At the r2SCAN level, Sr2ZnGe in P21/m shows a formation energy of -0.51 eV/atom.
At the r2SCAN level, In3Ge2 in P-3m1, no. 164 shows a formation energy of 0.07 eV/atom.
According to r2SCAN+rVV10, In2AlTe3 in C2/m has a formation energy of -0.42 eV/atom.
At the r2SCAN level, Fe4AlGeO8 in P21, no. 4 shows a formation energy of -1.86 eV/atom.
At the r2SCAN+U level, BiFe2SbO6 in Cm, no. 8 shows a formation energy of -1.53 eV/atom.
At the r2SCAN level, ZrGeO in Cmcm shows a formation energy of -1.89 eV/atom.
According to r2SCAN, VAu2N in P3m1, no. 156 has a formation energy of -0.53 eV/atom.
According to r2SCAN, HfTiSiO6 in P21212, no. 18 has a formation energy of -3.32 eV/atom.